| crystal | symmetry | system | theory | remark | result |
|---|---|---|---|---|---|
| IrPt₂PdSi₄ | Pm | V_Pd× defect, +2% biaxial strain in the (001) plane of the ordered structure, 32-atom supercell | r2SCAN | - | D(E) averaged from about 0.4 eV below to about 0.4 eV above EF 0.235 states/eV per atom |
| VPdNi | Imm2 | (110) facet, 4.3 Å slab | PBE | - | surface energy γ 1.81 J m⁻² |
| K₄ZnP₂ | R-3m | Eu_K defect (10-fold site), substituted fraction x = 1/16 | PW91+U | doubtful | M_tot per cell 7 μB; highest spin magnetic moment among all atomic sites 6.754 μB |
| W₂CrMoO₁₂ | Cm | - | rVV10 | - | mean atomic volume 12.7 A^3/atom |
| TaSnSe₂S₂ | Pm | free-standing 2D crystal, layer number N = 1 | PBE+D3(BJ) | - | formation energy -0.58 eV per atom |
| ordered Zr₀.₅Ti₀.₅Si | Pmn2₁ | Al_Si defect (next to 2 Si, 3 Ti and 4 Zr), substituted fraction x = 1/16 | r2SCAN | - | a-axis lattice constant 3.724 Å; b-axis lattice constant 6.768 Å; cell length c 5.189 Å; mean distance between the dopant and its 9 nearest neighbours 2.691 Å; atomic volume change ΔΩ/Ω0 0.793 % |
| TaSiAs | P4/nmm | - | LDA | doubtful: it includes the strain energy of another functional's geometry | formation energy -0.58 eV per atom |
| molysite (FeCl₃) | R-3 | free-standing 2D crystal, layer number N = 1 | rVV10 | not the ground state | electron affinity 6.88 eV |